{"compound": "IrRh2Al3", "space_group": "#123", "method": "GGA-PBEsol", "formation enthalpy [eV/atom]": -1.04}
{"compound": "TiRh3", "space_group": "#194", "method": "HSE", "remark": "doubtful: it includes the strain energy of another functional's geometry", "formation enthalpy [eV/atom]": -0.77}
{"compound": "Ba4GeTeI2", "space_group": "P2/m", "method": "GGA-PBEsol", "formation enthalpy [eV/atom]": -1.44}
{"compound": "ordered Cs2MgPbAs1.5P0.5", "space_group": "#42", "method": "HSE", "remark": "doubtful: it includes the strain energy of another functional's geometry", "formation enthalpy [eV/atom]": -0.42}
{"compound": "Ca3RhGa3Ge2", "space_group": "#189", "method": "PET-OMAD-S (machine-learned potential)", "formation enthalpy [eV/atom]": -0.64}
{"compound": "Hf2TaZr3GaBi2", "space_group": "Amm2", "method": "SCAN", "formation enthalpy [eV/atom]": -0.43}
{"compound": "ordered Sr1.5Ca0.5AuP", "space_group": "#8", "method": "r²SCAN", "formation enthalpy [eV/atom]": -1.00}
{"compound": "HfSeHBr", "space_group": "#160", "method": "HSE06+D3(BJ)", "remark": "doubtful: it includes the strain energy of another functional's geometry", "formation enthalpy [eV/atom]": -1.35}
{"compound": "antiperovskite Sr3SnO", "space_group": "#221", "method": "HSE", "formation enthalpy [eV/atom]": -1.58}
{"compound": "Pb3ZnSSe3", "space_group": "#38", "method": "DFT-LDA", "formation enthalpy [eV/atom]": -0.51}
{"compound": "Ba5Sr2Au2", "space_group": "#164", "method": "GGA-PBEsol", "formation enthalpy [eV/atom]": -0.27}
{"compound": "Ta2VMn3", "space_group": "P63/mmc", "method": "GAM", "remark": "doubtful", "formation enthalpy [eV/atom]": -0.08}